The complex formed by a Si vacancy and an interstitial H atom in diamond cubic Si (Fd-3m) (M_tot = 0 μ_B at q = +1, M_tot = 1 μ_B at q = 0) was studied in HSE06 + one-dimensional multiphonon theory (remark: from an extrapolated curve; such values missed their lab check badly, and real capture can be far faster), where its σp(T = 300 K) for direct multiphonon capture of a hole at a defect of charge 0 equals 2.7e-14 cm², its σp(T = 150 K) for direct multiphonon capture of a hole at a defect of charge 0 equals 4.3e-14 cm², its σp(T = 450 K) for direct multiphonon capture of a hole at a defect of charge 0 equals 1.9e-14 cm², its hole capture coefficient Cp at 300 K by direct multiphonon capture, initial charge state 0 equals 4.2e-07 cm³/s and its local Arrhenius activation energy of the cross-section for capturing a hole at charge 0, near 300 K equals -0.02 eV.
A N self-interstitial in β-Si₃N₄ (P6₃/m) (spin-polarized, total moment 1 μB at charge state 0 and 0 μB at charge state -1, not the lowest-energy structure but a metastable one at charge state 0) was studied in HISS + one-dimensional multiphonon theory with HSE06 coupling (remark: from an extrapolated curve; near or past the s-wave limit, so it only shows fast capture; such values missed their lab check badly, and real capture can be far faster), where its σp(T = 300 K) for direct multiphonon capture of a hole at a defect of charge -1 equals 8.3e-15 cm².
The complex formed by an interstitial H atom and an interstitial N atom in monoclinic HfO₂ (spin-polarized, total moment 0 μB at charge state +2 and 1 μB at charge state +1, not the lowest-energy structure but a metastable one at charge state +1) was studied in HSE06 + one-dimensional multiphonon theory (remark: one charge is never the lowest (negative U); from an extrapolated curve; near or past the s-wave limit, so it only shows fast capture; such values missed their lab check badly, and real capture can be far faster), where its direct nonradiative multiphonon electron capture cross section at T = 300 K, initial charge state +2 equals 1.7e-13 cm², its direct nonradiative multiphonon electron capture cross section at T = 150 K, initial charge state +2 equals 3.7e-13 cm², its direct nonradiative multiphonon electron capture cross section at T = 450 K, initial charge state +2 equals 1.1e-13 cm², its nonradiative electron capture coefficient at 300 K, direct multiphonon emission, for a center initially in charge state +2 equals 1.6e-06 cm³/s and its Ea of the electron capture cross section around 300 K, defect initially in charge state +2 equals -0.03 eV.
As on N's site next to interstitial H in wurtzite GaN (P63mc) (net spin 1 μB at charge 0 and 0 μB at charge -1, in a metastable form at charge 0) was studied in HISS + one-dimensional multiphonon theory with HSE06 coupling (remark: one charge is never the lowest (negative U); such values missed their lab check badly, and real capture can be far faster), where its direct nonradiative multiphonon electron capture cross section at T = 300 K, initial charge state 0 equals 4.7e-16 cm².
Within DD-r2SCAN + one-dimensional multiphonon theory with HSE06 coupling, W on Si's site in 4H-SiC (P63mc) (on the quasi-cubic site of Si, net spin 0 μB at charge +2 and 1 μB at charge +1) (remark: other routes probably dominate; such values missed their lab check badly, and real capture can be far faster) is found to have a σp(T = 300 K) for direct multiphonon capture of a hole at a defect of charge +1 of 4.8e-22 cm².
Within DD-r2SCAN + one-dimensional multiphonon theory with HSE06 coupling, a substitutional Os impurity at the Zr site in monoclinic ZrO₂ (M_tot = 1 μ_B at q = -1, M_tot = 0 μ_B at q = -2) (remark: the carrier changes its orbital on the way; such values missed their lab check badly, and real capture can be far faster) is found to have a direct nonradiative multiphonon electron capture cross section at T = 300 K, initial charge state -1 of 1.4e-16 cm².
A substitutional Ge impurity at the Al site in w-AlN (M_tot = 1 μ_B at q = 0, M_tot = 0 μ_B at q = -1) was studied in r2SCAN + one-dimensional multiphonon theory with HSE06 coupling (remark: one charge is never the lowest (negative U); one vibration describes it poorly; near or past the s-wave limit, so it only shows fast capture; depends on where the coupling is taken; such values missed their lab check badly, and real capture can be far faster), where its direct nonradiative multiphonon electron capture cross section at T = 300 K, initial charge state 0 equals 2.2e-14 cm².
Ca on Al's site in alpha-Al2O3 (R-3c) (net spin 2 μB at charge +1 and 1 μB at charge 0) was studied in HSE06 + one-dimensional multiphonon theory (remark: the carrier changes its orbital on the way; from an extrapolated curve; such values missed their lab check badly, and real capture can be far faster), where its σp(T = 300 K) for direct multiphonon capture of a hole at a defect of charge 0 equals 1.9e-15 cm², its σp(T = 150 K) for direct multiphonon capture of a hole at a defect of charge 0 equals 2.4e-15 cm², its σp(T = 450 K) for direct multiphonon capture of a hole at a defect of charge 0 equals 1.8e-15 cm², its hole capture coefficient Cp at 300 K by direct multiphonon capture, initial charge state 0 equals 1.5e-08 cm³/s and its local Arrhenius activation energy of the cross-section for capturing a hole at charge 0, near 300 K equals -0.01 eV.
Ga on P's site in zinc-blende InP (F-43m) (net spin 3 μB at charge +1 and 2 μB at charge 0) was studied in r2SCAN + one-dimensional multiphonon theory with HSE06 coupling (remark: the same atoms are lower as another defect; the spin is unsure; such values missed their lab check badly, and real capture can be far faster), where its σp(T = 300 K) for direct multiphonon capture of a hole at a defect of charge 0 equals 2.8e-14 cm².
A substitutional W impurity at the Hf site in ordered Hf₀.₅Zr₀.₅O₂ (Pc) (M_tot = 1 μ_B at q = +1, M_tot = 2 μ_B at q = 0) was studied in HSE06 + one-dimensional multiphonon theory (remark: other routes probably dominate; such values missed their lab check badly, and real capture can be far faster), where its direct nonradiative multiphonon electron capture cross section at T = 300 K, initial charge state +1 equals 6.1e-19 cm², its direct nonradiative multiphonon electron capture cross section at T = 150 K, initial charge state +1 equals 4.2e-19 cm², its direct nonradiative multiphonon electron capture cross section at T = 450 K, initial charge state +1 equals 1.4e-18 cm², its nonradiative electron capture coefficient at 300 K, direct multiphonon emission, for a center initially in charge state +1 equals 5.3e-12 cm³/s and its Ea of the electron capture cross section around 300 K, defect initially in charge state +1 equals 0.04 eV.
Within r2SCAN + one-dimensional multiphonon theory with HSE06 coupling, a substitutional O impurity at the P site in zinc blende GaP (M_tot = 0 μ_B at q = +1, M_tot = 1 μ_B at q = 0) (remark: this level is far from its measurements; from an extrapolated curve; other routes probably dominate; such values missed their lab check badly, and real capture can be far faster) is found to have a σp(T = 300 K) for direct multiphonon capture of a hole at a defect of charge 0 of 1.7e-19 cm².
Li on Zn's site in InGaZnO4 (P2/m) (with its cations ordered, net spin 2 μB at charge +1 and 1 μB at charge 0) was studied in DD-r2SCAN + one-dimensional multiphonon theory with HSE06 coupling (remark: from an extrapolated curve; such values missed their lab check badly, and real capture can be far faster), where its σp(T = 300 K) for direct multiphonon capture of a hole at a defect of charge 0 equals 1.3e-14 cm².
A substitutional Zr impurity at the Si site in α-quartz SiO₂ (P3₂21) (M_tot = 0 μ_B at q = 0, M_tot = 1 μ_B at q = -1) was studied in HISS + one-dimensional multiphonon theory with HSE06 coupling (remark: the same atoms are lower as another defect; such values missed their lab check badly, and real capture can be far faster), where its direct nonradiative multiphonon electron capture cross section at T = 300 K, initial charge state 0 equals 3.5e-16 cm².
Cr on Ga's site in zinc-blende GaAs (F-43m) (net spin 2 μB at charge +1 and 3 μB at charge 0) was studied in HSE06 + one-dimensional multiphonon theory (remark: may be a broken-symmetry spin state; such values missed their lab check badly, and real capture can be far faster), where its σp(T = 300 K) for direct multiphonon capture of a hole at a defect of charge 0 equals 9.1e-15 cm², its σp(T = 150 K) for direct multiphonon capture of a hole at a defect of charge 0 equals 1.3e-14 cm², its σp(T = 450 K) for direct multiphonon capture of a hole at a defect of charge 0 equals 7e-15 cm², its hole capture coefficient Cp at 300 K by direct multiphonon capture, initial charge state 0 equals 1.4e-07 cm³/s and its local Arrhenius activation energy of the cross-section for capturing a hole at charge 0, near 300 K equals -0.02 eV.
A substitutional Cr impurity at the Ga site in beta-Ga₂O₃ (C2/m) (on Ga bonded to 6 O at 2.00 Å on average, magnetization 2 μB per cell at charge +1 and 3 μB per cell at charge 0) was studied in DD-r2SCAN + one-dimensional multiphonon theory with HSE06 coupling (remark: the host also self-traps holes; such values missed their lab check badly, and real capture can be far faster), where its σp(T = 300 K) for direct multiphonon capture of a hole at a defect of charge 0 equals 2.4e-16 cm².
Within HSE06 + one-dimensional multiphonon theory, a substitutional S impurity at the O site in cubic In₂O₃ (M_tot = 0 μ_B at q = +2, M_tot = 1 μ_B at q = +1) (remark: one charge is never the lowest (negative U); the host also self-traps holes; the repulsion is overstated; such values missed their lab check badly, and real capture can be far faster) is found to have a σp(T = 300 K) for direct multiphonon capture of a hole at a defect of charge +1 of 7.4e-22 cm², a σp(T = 150 K) for direct multiphonon capture of a hole at a defect of charge +1 of 1.2e-23 cm², a σp(T = 450 K) for direct multiphonon capture of a hole at a defect of charge +1 of 4.9e-21 cm², a hole capture coefficient Cp at 300 K by direct multiphonon capture, initial charge state +1 of 3.9e-15 cm³/s and a local Arrhenius activation energy of the cross-section for capturing a hole at charge +1, near 300 K of 0.13 eV.
Within HSE06 + one-dimensional multiphonon theory, a missing B atom in cubic BAs (M_tot = 3 μ_B at q = 0, M_tot = 2 μ_B at q = -1) (remark: the spin is unsure; from an extrapolated curve; other routes probably dominate; such values missed their lab check badly, and real capture can be far faster) is found to have a σp(T = 300 K) for direct multiphonon capture of a hole at a defect of charge -1 of 3.2e-20 cm², a σp(T = 150 K) for direct multiphonon capture of a hole at a defect of charge -1 of 1.5e-22 cm², a σp(T = 450 K) for direct multiphonon capture of a hole at a defect of charge -1 of 9.1e-19 cm², a hole capture coefficient Cp at 300 K by direct multiphonon capture, initial charge state -1 of 5.4e-13 cm³/s and a local Arrhenius activation energy of the cross-section for capturing a hole at charge -1, near 300 K of 0.22 eV.